Formula, Case, Functional, Remark, "E(0/-1) − Ev, 1L-WS2 [eV]", (0/-1) defect level below EC of 1L WS2 [eV], "Et − Ev (0/-1), a-HfO2 [eV]", CTL (0/-1) depth below the a-HfO2 CBM [eV]
interstitial O near the interface of amorphous HfO2 on monolayer WS2, "3.7 Å into the amorphous HfO2 from interface 2, bonded to 2 Hf at charge 0, bonded to 4 Hf at charge -2", HSE06+D3(BJ), one site in one model; a metastable level; the defect moves or rebonds away from this site; its depth differs with its charge; this method missed its lab check, 1.47, 0.60, 2.77, 2.79